Computed values

When NiPt2Ge4 [R-3m] is calculated with r²SCAN, the shear modulus is 41.0 GPa, the Young's modulus is 112 GPa, the Poisson ratio is 0.37, the density is 10.6 g/cm³, the hydrostatic bulk modulus is 140 GPa and the universal anisotropy index is 0.78. We ran r2SCAN+U on Rb2V3O8 [P4bm] and found that its shear modulus is 21.4 GPa, its Young's modulus is 54.9 GPa, its Poisson ratio is 0.28, its density is 3.38 g/cm³, its hydrostatic bulk modulus is 31.2 GPa and its universal anisotropy index is 2.3.